DFT results

crystal  theory  Ta–H internuclear separation for the new bond in the first-listed product [Å]  Ta-H Mayer BO (bond formed, product 1)  first product's Hirshfeld charge on tantalum [e]  length of the newly formed Al–C bond in the second product [Å]  Mayer's bond order for the new aluminum-carbon bond in the second-listed product  q_Hirshfeld(Al) in product 2 [e]
gas-phase ligand-exchange reaction TaH(CH3)2Cl2 + AlH3 → TaH2(CH3)Cl2 + AlH2(CH3)  ωB97X-D3(BJ)  1.75  0.99  0.59  1.95  1.07  0.52